| Formula | Space group | Case | Theory | Remark | Result |
|---|---|---|---|---|---|
| layered LiNbO2 | - | +2% uniaxial strain along [11-20] | PET-MAD-S 1.6+D3(BJ) (machine-learned potential) | - | mean lattice thermal conductivity at 300 K 13.27 W/(m K); lattice thermal conductivity across the c axis at 300 K 17.91 W/(m K); lattice thermal conductivity along the c axis at 300 K 3.982 W/(m K); mean lattice thermal conductivity at 300 K with a single isotope of each element 13.38 W/(m K) |
| Ag1 Au1 Ni2 | Fm-3m | on the lattice of Ni2AuSn | DFT-r2SCAN | - | magnetic moment 0.2 μB per atom |
| Co2ZnGe2 | P-3m1 | - | DFT-HSE06 | - | volume 13 Å³ per atom |
| ordered Hf0.5Ti0.5SeTe | Pm | - | r²SCAN+D3(BJ) | - | lowest optical phonon at the zone centre (negative if imaginary) 75.23 cm⁻¹ |
| CaCuTeF | P4/nmm | - | SevenNet-0 (machine-learned potential) | - | formation energy -1.9 eV per atom |
| Cu2 La1 Pt3 | P6/mmm | on the lattice of LaNi3Cu2 | SG4 | - | density of states within about 0.2 eV of the Fermi level 0.488 states/eV per atom |
| Au2 Ga1 Sn1 Sr1 | I-4m2 | - | DFT-r2SCAN | - | density of states within about 0.2 eV of the Fermi level 0.411 states/eV per atom; Drude plasma energy (mean over directions) 5.849 eV; Drude plasma energy (in the basal plane) 6.344 eV; Drude plasma energy (along c) 4.707 eV; resistivity times mean free path, ρλ (mean over directions) 13.03 10⁻¹⁶ Ω m²; resistivity times mean free path, ρλ (in the basal plane) 10.86 10⁻¹⁶ Ω m² |
| ordered Cd0.4Hg0.4Zn0.2Te | Cm | - | DFT-r2SCAN | without LO-TO splitting | highest zone-center phonon 170 cm⁻¹ |
| Cu1 Ni1 Sb2 | P-3m1 | +2% biaxial strain in the (11-20) plane, other dimensions held | DFT-PBEsol | without LO-TO splitting | highest zone-center phonon 213 cm⁻¹ |
| Co1 Ga2 | P4/mmm | -2% biaxial strain in the (110) plane | rMGGAC | - | density of states within about 0.2 eV of the Fermi level 0.513 states/eV per atom; mean Fermi velocity 5.498 10⁵ m/s |
| Pd3 W1 | P63/mmc | - | r²SCAN+SOC | - | volume 15 Å³ per atom |
| AlTe | Fm-3m | +1.5% uniaxial strain along [001], other dimensions held | DFT-PBEsol | - | density of states within about 0.2 eV of the Fermi level 0.442 states/eV per atom; mean Fermi velocity 9.844 10⁵ m/s; energy relative to the unstrained cell 1.616 meV/atom; uniaxial stress, positive in tension 1.566 GPa |